Within r²SCAN, S on O's site in rutile GeO2 in P42/mnm (neutral) is found to have a distance of the sulfur atom from its nominal lattice position of 0.29 Å. S at the P position in zinc blende gallium(III) phosphide (q = +1) was studied in r²SCAN, where its distance of the sulfur atom from its nominal lattice position equals 0.00 Å. Within r²SCAN, S on As's site in zinc-blende AlAs in F-43m (charge +1) is found to have a distance of the sulfur atom from its nominal lattice position of 0.00 Å. S at the N position in wurtzite aluminum nitride in P6₃mc (q = +1) was studied in r²SCAN, where its distance of the sulfur atom from its nominal lattice position equals 0.06 Å.